We ran DFT-HSE06 on an oxygen–vacancy defect pair (O_C–Va_Si) in 3C-SiC (3C polytype, charge 0, spin 1, about C3v symmetry, nucleus: Si with 4 C at 1.83 to 1.91 Å, 1.83 Å from the atom with the most spin, mean of 3 alike) (remark: the isotropic part lacks core polarization) and found that its principal ²⁹Si hyperfine value (smallest in size) is 12.6 MHz, its principal ²⁹Si hyperfine value (middle in size) is 12.7 MHz and its principal ²⁹Si hyperfine value (largest in size) is 13.0 MHz.

We ran DFT-r2SCAN on a Ga atom (bonded to 4 O; 3.24 Å from the defect) at an O vacancy holding one H (charge +1; as H on metal; the missing O was bonded to 1 Ga and 3 Zn; nearest metals Zn at 1.7 Å, Zn at 1.8 Å, Zn at 2.6 Å, Ga at 3.2 Å and Ga at 3.2 Å) in non-crystalline Ga-Zn oxide of metal composition Ga:Zn = 1:1 (remark: not checked against measurements; a learned potential made the glass; includes a lasting rearrangement of the glass; without the cell's charged background, about 0.2 eV higher per unit of positive charge; with the core hole its sign may differ) and found that its initial-state Ga 1s binding-energy shift (relative to its element's mean in the defect-free film) is 0.30 eV and its initial-state Ga 1s binding-energy shift (relative to the same atom without the defect) is 0.55 eV.

When the reaction Mo(cht)(CO)3 → Mo(cht)(CO)2* + CO (Mo(cht)(CO)3 = tricarbonyl(cycloheptatriene)molybdenum) at a full inhibitor layer of bis(dimethylamino)dimethylsilane (bound by SiMe2(NMe2)2 + H* → SiC4H12N* + C2H7N; 1.8 per nm²), less one molecule per cell, on amorphous Al2O3 with 7.2 OH per 100 Å² of surface (lateral cell area 1.11 nm², under 10 Pa of gas) is calculated with transition-state theory on rev-vdW-DF2//r2SCAN+rVV10 (remark: not checked against measurements; one patch of a glass that a learned potential made; the slab has a lower form; with estimated vibrations), the Arrhenius activation energy of the reaction from the adsorbed state (250 °C) is 1.47 eV, the log10 of the rate constant of the reaction from the adsorbed state in s⁻¹ (250 °C) is -1.0, the log10 of the reverse rate constant in s⁻¹ (250 °C) is 8.1 and the log10 of the reaction probability per collision (250 °C) is -12.3.

We ran PBE0-D3(BJ) on gaseous GeH2Et2 and found that its Ge-H distance (centre to ligand) is 1.536 Å, its Ge-C distance (centre to ligand) is 1.957 Å, its intrinsic atomic orbital charge on the central Ge is 0.65 e and its Bader charge on the central Ge is 1.46 e.

We ran ωB97X-D3(BJ) on gaseous SiMeCl3 (name: trichloro(methyl)silane) and found that its zero-point energy is 1.168 eV, its lowest harmonic wavenumber is 155 cm-1 and its highest harmonic wavenumber is 3164 cm-1.

We ran r2SCAN-D4//PBE0-D3(BJ) on the gas-phase reaction SiHMe(OEt)2 + NH3 → SiMe(NH2)(OEt)2 + H2 (remark: not checked against measurements; the barrier from the reactants' complex may be much higher) and found that its activation enthalpy at 298 K (one step, from separated reactants) is 130.8 kJ/mol.

We ran ωB97M-V//ωB97X-D3(BJ) on the gas-phase dissociation InH3(SMe2)⁺ (in loosely held pieces) → InH2(SMe2) + H⁺ (remark: not checked against measurements; DFT may falsely share the charge between the ion's pieces) and found that its dissociation energy at 0 K is 8.34 eV.

When hexagonal LaAuCd [P-62m] (after r2SCAN structural relaxation) is calculated with PBEsol + Boltzmann transport with a constant relaxation time (remark: the same calculation in r2SCAN missed its lab check on Hall coefficients for a constant mean free path; a component's sign depends on the scattering that is assumed), the ordinary weak-field Hall coefficient at 295 K (negative if electron-like) (field along a) is 1.36 ×10⁻¹⁰ m³/C, the ordinary weak-field Hall coefficient at 295 K (negative if electron-like) (field along c) is 8.58 ×10⁻¹⁰ m³/C and the ordinary weak-field Hall coefficient at 295 K (negative if electron-like) (averaged over directions) is 3.77 ×10⁻¹⁰ m³/C.

We ran ωB97M-V//r2SCAN+rVV10 on MoO2Cl2 on the chlorinated (-111) surface of monoclinic HfO2, carrying 2.3 terminal and 6.9 bridging Cl per nm² (undissociated, 0.76 molecules/nm²) (remark: not checked against measurements) and found that its adsorption energy (negative if bound) is -0.52 eV.

When an O vacancy holding one H (charge 0; as H on metal; the missing O was bonded to 4 In; nearest metals In at 2.0 Å, In at 2.2 Å, In at 2.2 Å, In at 2.7 Å and Zn at 3.6 Å) in non-crystalline In-Zn oxide of metal composition In:Zn = 2:1 is calculated with LAK on r2SCAN geometries (remark: not checked against measurements; a learned potential made the glass; it may ionize in a larger cell; this form is never the stable one in HSE06), the standard deviation of the whole ESR pattern from In, Ga and H hyperfine splittings is 249.0 mT, the standard deviation of the whole ESR pattern from In, Ga and H hyperfine splittings (without the nucleus that adds most) is 124.3 mT and the participation ratio of the spin (as a share of a cell of about 170 atoms) is 0.064.

When CH3NCH2* on Mo(321) is calculated with detailed balance with unit sticking on r2SCAN+rVV10//rev-vdW-DF2 (remark: the same calculation in rev-vdW-DF2 missed its lab check on binding energies), the log10 of the desorption rate constant in s⁻¹ (200 °C) is -13.4, the log10 of the desorption rate constant in s⁻¹ (300 °C) is -8.1 and the log10 of the desorption rate constant in s⁻¹ (400 °C) is -4.3.

When the reaction Ti(CH3)Cp2* → Ti(CH3)(Cp)* + (Cp)* on Si-terminated C54-TiSi2(111) is calculated with harmonic transition-state theory on r2SCAN+rVV10//rev-vdW-DF2 (remark: the same calculation in rev-vdW-DF2 missed its lab check on barriers; a much lower path may exist; DFT didn't follow the whole path), the log10 of the forward rate constant in s⁻¹ (200 °C) is -1.9, the log10 of the forward rate constant in s⁻¹ (300 °C) is 0.7 and the log10 of the forward rate constant in s⁻¹ (400 °C) is 2.6.